indium phosphide [No. 186], hexagonal wurtzite, tensile loading parallel to [2-1-10], cell otherwise free to deform | r²SCAN | Young's modulus E in the linear elastic regime: 93 GPa
aqueous-phase ligand exchange between [NbO(C2H3O2)(OH)2(H2O)2] and C2H4O2 yielding [NbO(C2H3O2)(C2H4O2)(OH)2(H2O)] + H2O, ligand, in any protonation state: acetate | DLPNO-CCSD(T)/CBS//B3LYP-D4 plus ωB97M-V/SMD solvation with no outer waters (remark: not checked against measurements, and ωB97M-V/SMD's mean absolute error on binding constants is 9.3 log units) | log K value for the reaction at 25 °C: -1.9
carbon [No. 227], Pd on a lattice site (PdC), net magnetization 0 μB (q = +2), 1 μB (q = +1) | r²SCAN | offset ΔQ of the potential energy curve minima for charge states +2 and +1: 1.23 amu^½ Å | ΔR_max between charge states +2 and +1: 0.11 angstrom
Ru(CH2CHCHCH2)(CO)3(a) → Ru(CH2CHCHCH2)(CO)2(a) + CO(a) on hydrogen-precovered ruthenium (0001) at 10.1 H nm⁻², A = 1.59 nm² | harmonic transition-state theory on r2SCAN+rVV10//rev-vdW-DF2 (remark: the same calculation in rev-vdW-DF2 missed its lab check on clean surfaces' barriers; the search may have missed a lower arrangement of the layer; may be too fast, as any rise to the separated fragments isn't counted) | log10 of the reactive sticking coefficient at 300 °C, neglecting site blocking by the layer: 0.0
an extra Ag atom in hydrogenated amorphous silicon carbonitride (SiCN:H) with 39% H, mean over cells' lowest sites | PBEsol on r2SCAN geometries (remark: not checked against measurements; the glass is a bond-switching model; charge or spin leaves the guest in some cells; inside a band) | (1+/2+) CTL above the VBM: -0.73 eV
short-circuited IrO2(101)/wz-ZnO(0001)/IrO2(101) heterostructure with each electrode terminated by its O plane, 8 cation planes thick, rutile IrO2 strained to fit the film, abrupt single-domain model | r2SCAN+rVV10 (remark: not checked against measurements) | lower principal epitaxial strain of the electrode on the film (tensile positive): -4.2 % | upper principal value of the electrode's lattice-mismatch strain when fitted to the film (positive if stretched): 1.6 %
inward diffusion of N at the Ir(111) surface, 1.7 N atoms/nm², from its most stable site up to 2.15 Å deep to that 2.15 to 4.3 Å deep | RPBE on rescaled rev-vdW-DF2 geometries (remark: not checked against measurements; not the effective barrier, as the route passes a lower minimum that would trap the atom) | saddle-point energy relative to the initial site, ZPE not included: 3.33 eV
TiN [Fm-3m], ordered alloy with B on 1 of 8 N sites, neutral Ti8N7B cell of symmetry Fm-3m, in tension along [100], other stresses relaxed | r²SCAN | ε_trans (⊥ load, ⊥ [010]) at ε_axial = +1%: -0.2 % | ε_trans (⊥ load, ⊥ [010]) at ε_axial = +2.5%: -0.4 % | ε_trans (⊥ load, ⊥ [010]) at ε_axial = +5%: -0.8 % | ε_trans (⊥ load, ⊥ [010]) at ε_axial = +7.5%: -1.2 % | ε_trans (⊥ load, ⊥ [010]) at ε_axial = +10%: -1.5 % | ε_trans (⊥ load, ⊥ [010]) at ε_axial = +12.5%: -1.8 %
a 3-atom Fe cluster on monolayer 1T-PtSe2, unreacted with the surface | PBEsol (remark: the same calculation in r2SCAN+rVV10 missed its lab check; rests on an intact structure that is metastable against reacting with the surface) | energy of the non-flat (heaped or upright) geometry referenced to the flat-lying geometry: 0.49 eV
beta-gallium oxide, P interstitial (P_{i}), q = +5, defect density 1×10²⁰ cm⁻³, RTA at 300 K, without phonon-carrier scattering | r2SCAN + T-matrix and Boltzmann transport (remark: this method missed its lab check on dopants that give free carriers; the defect's scattering is probably a little low; rough, as a distortion around the defect is nearly unstable) | phonon frequency f_50 at 50% of the accumulated κph: 2.1 THz | MFP at the 50% point of the phonon thermal conductivity accumulation function: 26 nm
hydroxyl-terminated α-Al2O3(0001) (15.3 μ-OH/nm²), band of the O-H stretch of hydrogen-bonded OH bonded to two Al (one mode per cell) at the reacting site before the step O-H* + O-SiMe2(NMe2)* → (O)2SiMe2* + HNMe2 (earlier: SiMe2(NMe2)2 binds at O-H and loses NMe2 as HNMe2), simulation cell of 1.4 nm² | r2SCAN+rVV10 (remark: not checked against measurements) | infrared band strength per cell for out-of-plane polarisation: 500 km/mol
zinc-blende gallium arsenide [No. 216], Be–As complex (BeGa–AsGa), q = 0, S = 1/2, approximate Cs symmetry | r2SCAN on HSE06 geometries | spin population summed over all As atoms: 0.86 electrons | spin population summed over all Be atoms: 0.01 electrons | spin population summed over all Ga atoms: 0.13 electrons
O at an interstitial site in amorphous In-Ga oxide (In:Ga = 2:1 at. ratio), site where the defect resides as a peroxide in charge state 0, first O coordinated by In (2.18, 2.23, 2.26 Å), second O by In (2.17, 2.43, 2.56 Å) | HSE06 (remark: a learned potential made the glass; not checked against measurements, and a related check on crystals missed; one site in one model) | (2-/0) CTL above the VBM: 1.56 eV
single Cl atom adsorbed on monolayer WS2 | r2SCAN+rVV10 | nearest-neighbor S distance at the lowest-energy site: 2.46 angstrom | height above the topmost atom of the clean surface at the most stable adsorption site: 2.41 angstrom | net atomic charge from Bader analysis at the most stable site: -0.32 e | magnitude of the Hirshfeld atomic spin population N↑ − N↓ of the adatom at the minimum-energy site: 0.52 μB
one F atom replacing one O atom in amorphous Ga-Zn oxide (Ga:Zn atomic ratio 5:1), Fermi level at the CB minimum, reservoirs ½F2 and ½O2 | HSE06 (relaxed in HSE06) (remark: a learned potential made the glass; not checked against measurements) | formation energy spread (1σ) over sites at charge +1: 0.39 eV | formation energy spread (1σ) over sites at charge -1: 0.43 eV
nitrided Si(001)/SiO2 stack, regular Si-Si bond with added NH (charge 0; 0.8 Å into the Si from the interface; nearest its centre are N at 0.0 Å, H at 1.0 Å and Si at 1.7 Å) in a stack | PBEsol on HSE06 geometries (remark: atoms' shifts narrowly missed their lab check; one small model of the interface) | change in initial-state Si 2p binding energy caused by the defect at one atom 3.3 Å from its centre: 0.04 eV | initial-state ΔBE(Si 2p) due to the defect (avg. of 2 atoms, lower ΔBE of 2 site types 3.4 Å from defect center): -0.01 eV | defect-induced initial-state Si 2p binding-energy shift for one atom 3.4 Å from the defect center (higher-valued of 2 site types at that distance): 0.10 eV | change in initial-state O 1s binding energy caused by the defect at one atom 3.6 Å from its centre: 0.05 eV | defect-induced Si 2p core-level binding energy shift (initial-state approximation, single atom at 3.9 Å from the defect centre, lower-valued of 2 groups there): -0.16 eV | defect-induced initial-state Si 2p binding-energy shift for one atom 3.9 Å from the defect center (higher-valued of 2 site types at that distance): 0.02 eV
monoclinic zirconia [No. 14], O–Cl complex (O_{i}–Cl_{O}), charge -2, spin 1/2, on the O site with 3 Zr at a mean 2.09 Å, about C1 symmetry, nucleus: Zr with 7 O at 2.05 to 2.28 Å, 5.63 Å from the atom with the most spin | DD-PBE0 on HSE06 geometries (remark: hardly checked against measurements for such a metal; the orbital term is left out, and may be large; the isotropic part lacks core polarization) | b(⁹¹Zr) (axial hf coupling, A∥ = a + 2b): 0.26 MHz
an O vacancy near the interface of amorphous Al2O3 on monolayer MoS2, 3.7 Å into the amorphous Al2O3 from interface 1, at a site bonded to 3 Al | HSE06+D3(BJ) (remark: one site in one model; one charge is only metastable; includes a wider rearrangement of the stack; the defect moves or rebonds away from this site; not converged with the cell's size; a lower structure may be missing; this method missed its lab check) | Fermi level at the +2/+1 charge-state crossover, relative to the monolayer MoS2 VBM: 3.81 eV | (+2/+1) defect level below EC of 1L MoS2: -1.69 eV | (+2/+1) charge transition level above the a-Al2O3 VBM: 4.52 eV | trap level (+2/+1) below EC of a-Al2O3: 0.92 eV | Fermi level at the +2/0 charge-state crossover, relative to the monolayer MoS2 VBM: 3.16 eV | (+2/0) defect level below EC of 1L MoS2: -1.04 eV
InGaZnO4:Hf (R3m) at a doping concentration of 4.9×10²⁰ cm⁻³ (4% of Zn replaced), Ga/Zn layer-ordered crystal, periodic neutral dopants, pristine r2SCAN cell, no SOC | r²SCAN (remark: the same calculation in HSE06 missed its lab check) | calculated Eg(doped) − Eg(undoped), taken between host-like band edges: -0.007 eV
indium gallium oxide (amorphous, 1 In per 5 Ga), Ga atom (bonded to 4 O at 1.83 to 1.88 Å) (the lower in coupling of 2 such), undefected host, quenched structure no. 5 | LAK on r2SCAN geometries (remark: such values missed their lab check; a learned potential made the glass) | ⁷¹Ga NMR quadrupolar coupling parameter C_Q: -16.2 MHz
polar orthorhombic (Pca21) HfO2 with Gd on 6.25% of the cation sites and compensating vacancies on 1.56% of the O sites, εxx = εyy = +1% referred to the polar phase's (111) plane, this phase's own lowest-energy orientation, one SQS realization, Hf30Gd2O63 | r2SCAN+rVV10 | mean Bader charge on Gd atoms: 2.20 e | mean Bader charge on Hf atoms: 2.73 e | mean Bader charge on O atoms: -1.37 e
SiH3(NiPr2) adsorbed at the hydroxylated (111) facet of bixbyite-structured In2O3 bearing 3.4 bridging OH groups per nm², molecular adsorption, coverage 0.56 nm⁻² | ωB97M-V//r2SCAN+rVV10 (remark: not checked against measurements; at best metastable, as a reacted form is lower in r2SCAN+rVV10; a bond of the surface opens) | binding energy to the surface (negative if bound): -0.99 eV
the gas-phase dissociative ionization e⁻ + Mo(C2Me2)(CO)5 → Mo(CO)5 + MeC≡CMe⁺ + 2 e⁻, C2Me2: 2-butyne | B2GP-PLYP-D3(BJ)//ωB97X-D3(BJ) (remark: not checked against measurements) | thermodynamic threshold energy at 0 K: 10.57 eV
pristine Ta-terminated θ-TaN (0001) surface, ordered monolayer of the thiol C18H38S (R-SH → RS* + ½ H2, R = octadecyl), 2-molecule cell, 3.84 molecules/nm² | rev-vdW-DF2 (remark: this kind of calculation missed its lab check; such tilts were far too large) | average tail tilt angle from the surface normal: 49 degrees